Calculated properties

Q: What does r²SCAN give for Co_Fe (8-fold site) in Fe5 Ge3 [P63/mcm] (substitution level 1/20)?
A: The DOS near E_F (about ±0.4 eV) is 0.692 states/eV per atom, the spin polarization P close to the Fermi level is -55.33 % and the largest single-site spin moment (m_max) is 2.824 Bohr magnetons.

Q: What does HSE give for a neutral Cr vacancy (next to 4 Cr and 4 V) in VCr5 [Cmmm] (24-atom cell)?
A: The DOS near E_F (about ±0.4 eV) is 0.479 states/eV per atom.

Q: What does HISS give for Cu1 Hf1 Zr2 [P4/mmm]?
A: The DOS near E_F (about ±0.4 eV) is 0.662 states/eV per atom.

Q: What does HSEsol give for Ga9 Mn2 Zn1 [P1] (dopants far apart)?
A: The DOS near E_F (about ±0.4 eV) is 0.366 states/eV per atom, the spin polarization P close to the Fermi level is -35.03 %, the total magnetic moment per cell is 12.42 Bohr magnetons and the largest single-site spin moment (m_max) is 3.333 Bohr magnetons.